Computed values

an optimally tuned hybrid (PBE-based) run on monoclinic aluminum orthoniobate (C2/m) finished: tuned short-range exact-exchange admixture = 25.6 %, Wannier spread Ω of the orbital used for tuning = 1.05 Å²
an optimally tuned hybrid (PBE-based) run on Sr2YNbO6 (P21/c) finished: tuned short-range exact-exchange admixture = 24.7 %, Wannier spread Ω of the orbital used for tuning = 1.28 Å²
an optimally tuned hybrid (PBE-based) run on AlTaO4 (C2/m) finished: tuned short-range exact-exchange admixture = 28.5 %, Wannier spread Ω of the orbital used for tuning = 1.02 Å²
an optimally tuned hybrid (PBE-based) run on CsAlO2 (Fd-3m) finished: tuned short-range exact-exchange admixture = 32.4 %, Wannier spread Ω of the orbital used for tuning = 2.12 Å²
an optimally tuned hybrid (PBE-based) run on lanthanum zirconium oxide pyrochlore finished: tuned short-range exact-exchange admixture = 24.9 %, Wannier spread Ω of the orbital used for tuning = 1.34 Å²
an optimally tuned hybrid (PBE-based) run on 2H-copper aluminum dioxide finished: tuned short-range exact-exchange admixture = 26.9 %, Wannier spread Ω of the orbital used for tuning = 0.71 Å²
an optimally tuned hybrid (PBE-based) run on BYF (C2/m) finished: tuned short-range exact-exchange admixture = 42.9 %, Wannier spread Ω of the orbital used for tuning = 0.76 Å²